Computed values

PET-OMat-S (machine-learned potential) gives Zn3Mg3S4Se2 (space group P4mm) (remark: without LO-TO splitting) a top zone-centre optical mode of 321 1/cm.

rMS-RPBEl gives In3Sc2YN6 (space group P-3m1) a volume of 13 Å³ per atom.

MACE-MPA-0 (machine-learned potential) predicts that ZnTiHf (space group P4/nmm) has an elastic modulus C44 of 83.79 GPa, a VRH Poisson's ratio of 0.304, a longitudinal wave velocity of the polycrystalline aggregate of 4.359 km s⁻¹, a polycrystalline shear wave velocity of 2.315 km s⁻¹ and a ΘD (elastic) of 293.5 K.

rVV10 gives GaInSe2I2 (space group Cm) (ε_biax = +0.75% in the (010) plane) a minimum optical phonon frequency ω_min at the Γ point (imaginary modes negative) of 28.50 1/cm.

DFT-HSE06 gives LuKO2 (space group P63/mmc) (remark: without LO-TO splitting) a top zone-centre optical mode of 509 1/cm.

PET-OMat-S (machine-learned potential) predicts that PbCoFeCr (space group F-43m) has a formation energy of 0.5 eV per atom.

DFT-PBEsol gives InSn (space group P4/mmm) (at 4 GPa) a volume of 24 Å³ per atom.

HSEsol gives CuGdOSe (space group P4/nmm) (+2.25% axial strain in the [100] direction) a largest local magnetic moment (spin contribution) of 6.924 μB, an E_strained − E_unstrained of 3.984 meV/atom and a longitudinal stress in uniaxial tension (+) or compression (−) of 3.474 GPa.